We ran r2SCAN on a substitutionally disordered alloy of GaxIr1−xN (x = 0.633) (space group P63mc, hexagonal) (remark: Its Ir was calculated without spin, though such an ion may have a moment. In our three tests the state with spin was the lower, so these values may be a wrong state's) and found that its alloy formation energy relative to the end members is 177.6 meV atom⁻¹, its Ω (regular solution model) is 1.529 eV per shared site, its density is 9.17 g cm⁻³ and its excess volume relative to Vegard's law is 1.5 %.

We ran r2SCAN on a substitutionally disordered alloy of Sr4Ir0.5Rh0.5O6 (space group R-3c, rhombohedral) and found that its alloy formation energy relative to the end members is -6.4 meV atom⁻¹, its Ω (regular solution model) is -0.282 eV per shared site, its total spin moment per atom is 0.09 μ_B/atom, its density is 6.07 g cm⁻³ and its excess volume relative to Vegard's law is 0.1 %.

When a substitutionally disordered alloy of InP1−xSbx (x = 0.378) (space group F-43m, cubic) is calculated with r2SCAN+rVV10, the alloy formation energy relative to the end members is 36.2 meV atom⁻¹, the Ω (regular solution model) is 0.308 eV per shared site, the density is 5.22 g cm⁻³ and the excess volume relative to Vegard's law is -0.4 %.

When a substitutionally disordered alloy of PbxGe1−xTe (x = 0.743) (space group Fm-3m, cubic) is calculated with r2SCAN+rVV10 (remark: The cell didn't keep the structure that is given, since the atoms of one kind of site moved 0.10 Å together, so its values are those of a distorted form), the alloy formation energy relative to the end members is 20.2 meV atom⁻¹, the Ω (regular solution model) is 0.212 eV per shared site, the density is 7.62 g cm⁻³ and the excess volume relative to Vegard's law is 2.2 %.

When a random alloy of MgTe0.378Se0.622 (space group F-43m) is calculated with r2SCAN+rVV10, the alloy formation energy relative to the end members is 15.1 meV atom⁻¹, the Ω (regular solution model) is 0.128 eV per shared site, the density is 3.53 g cm⁻³ and the excess volume relative to Vegard's law is -0.3 %.

When a substitutionally disordered alloy of Nb3Te0.25Pt0.75 (space group Pm-3n, cubic) is calculated with r2SCAN, the alloy formation energy relative to the end members is 11.7 meV atom⁻¹, the Ω (regular solution model) is 0.250 eV per shared site, the density is 10.81 g cm⁻³ and the excess volume relative to Vegard's law is 0.1 %.

We ran r2SCAN+rVV10 on a substitutionally disordered alloy of HfxZr1−xS2 (x = 0.486) (space group P-3m1, trigonal) and found that its alloy formation energy relative to the end members is 0.6 meV atom⁻¹, its Ω (regular solution model) is 0.007 eV per shared site, its density is 4.84 g cm⁻³ and its excess volume relative to Vegard's law is -0.1 %.

When a random alloy of ScPd2Sn0.75Al0.25 (space group Fm-3m) is calculated with r2SCAN, the alloy formation energy relative to the end members is -4.0 meV atom⁻¹, the Ω (regular solution model) is -0.085 eV per shared site, the density is 8.58 g cm⁻³ and the excess volume relative to Vegard's law is 0.2 %.